Computed values

crystal, space group, case, functional, remark, result
rhombohedral LaAlO3, -, "Mg substituting for Al paired with N substituting for O (Mg_Al–N_O), charge +2, atom: Mg with 5 O at 1.93 to 1.99 Å, part of the defect", r2SCAN, -, Bader charge of Mg (ground state) 1.65 e
TiSi2, Cmcm, "Mg migration by the vacancy mechanism, on Si's site, paired with a vacancy of Si, axes a < c < b", r2SCAN, -, Bader charge of Mg (at the transition state) 1.54 e; magnetic moment of Mg (at the transition state) 0 μB; relaxation volume (at the transition state) 1.1 Å³; shortest Mg-Si distance (at the transition state) 2.55 Å; shortest Mg-Ti distance (at the transition state) 2.72 Å
Mg_i in amorphous La2O3, -, "q = +2, average of the lowest-energy sites of the cells", r2SCAN, a learned potential made the glass, Bader charge of Mg 1.73 e; net spin moment 0.0 μB
an extra Mg atom in amorphous CaMgSi2O6, -, "charge 0, mean over cells' lowest sites", r2SCAN, a learned potential made the glass, Bader charge of Mg 1.75 e; net spin moment 0.0 μB
h-BN, -, "Mg substituting for B paired with O substituting for N (Mg_B–O_N), at the measured lattice, charge 0, atom: Mg with 3 N at 1.88 to 2.18 Å and 1 O at 1.92 Å, part of the defect", r2SCAN, -, Bader charge of Mg (ground state) 1.62 e
Ru, P63/mmc, "Mg on Ru's site, 96-site supercell", r2SCAN, -, Bader charge of Mg 1.54 e; shortest Mg-Ru distance 2.69 Å; displacement of Mg off the lattice site 0.00 Å; coordination number of Mg 12; relaxation volume 2.3 Å³; lowest principal value of the elastic dipole tensor 3.5 eV
Ti-site Mg in amorphous Ti38B25N37, -, avg. over sites, r2SCAN, a learned potential made the glass, Bader charge of Mg 1.69 e; Bader volume of Mg 4.9 Å³; magnetic moment of Mg 0 μB; distance from Mg to its nearest atom 2.05 Å
TaB2, P6/mmm, "added Mg atom, having taken the site of one B, which it pushed off", r2SCAN, -, Bader charge of Mg 1.54 e; magnetic moment of Mg 0 μB; relaxation volume 23.6 Å³; shortest Mg-B distance 2.03 Å; shortest Mg-Ta distance 2.61 Å
4H-SiC, P63mc, "Mg on Si's site next to interstitial F, 4H polytype, charge -1, on the Si site with 4 C at 1.88 to 1.89 Å, atom: Mg with 1 F at 1.77 Å, 4 C at 2.02 to 2.32 Å and 3 Si at 2.57 to 2.59 Å, part of the defect", r2SCAN, -, Bader charge of Mg (ground state) 1.58 e
Mg_i in amorphous Ga2O3, -, "in charge state +2, mean value across supercells", r2SCAN, a learned potential made the glass, Bader charge of Mg (at the transition state of migration) 1.75 e; net spin moment (at the transition state of migration) 0.0 μB; distance from Mg to its nearest atom (at the transition state of migration) 1.92 Å; strain energy of the glass (at the transition state of migration) 4.10 eV
Ru-site Mg in amorphous Ru72B28, -, avg. over sites, r2SCAN, a learned potential made the glass, Bader charge of Mg 1.61 e; Bader volume of Mg 4.7 Å³; magnetic moment of Mg 0 μB; distance from Mg to its nearest atom 2.34 Å